crystal & symmetry & method & remark & formation energy [eV per atom] \\
\hline
Pt$_{2}$AgS$_{3}$ & P$\bar{3}$m1, #164 & r²SCAN & - & -0.44 \\
Cu$_{2}$Ga$_{2}$Te$_{3}$S & C2, #5 & r²SCAN & - & -0.41 \\
Ta4TiWMo10 & Cmmm & r²SCAN & - & -0.15 \\
RbKMg$_{6}$Cd$_{2}$P$_{6}$ & Fmm2, #42 & mBEEF & - & -0.65 \\
In4Sn2GaBi & P-4m2 & r²SCAN & - & 0.13 \\
SrZnSb$_{2}$ & I4/mmm, #139 & r²SCAN & - & -0.68 \\
Mo$_{3}$Si$_{4}$C$_{7}$ & R3m, #160 & PET-OMat-S (machine-learned potential) & - & 0.13 \\
AgCu$_{4}$Zn$_{5}$ & P4/mmm, #123 & HSE06 & doubtful: it includes the strain energy of another functional's geometry & -0.10 \\
Ti$_{2}$TaZn & P4/mmm, #123 & AM05 & doubtful: it includes the strain energy of another functional's geometry & -0.06 \\
Cs$_{3}$KIn$_{6}$ & I$\bar{4}$m2, #119 & LDA+SOC & - & -0.22 \\
CsHgInCl$_{6}$ & P312, #149 & OFR2 & doubtful: it includes the strain energy of another functional's geometry & -1.30 \\
TaV$_{2}$Ga & P4/mmm, #123 & HSE06 & - & -0.18 \\